Computed values

Ti2CO (space group #166) by r2SCAN meta-GGA -> lowest optical phonon at the zone centre (negative if imaginary) 236.4 cm⁻¹
Ag2Ga3 (space group P-3m1) by GGA-PBEsol -> lowest optical phonon at the zone centre (negative if imaginary) 54.55 cm⁻¹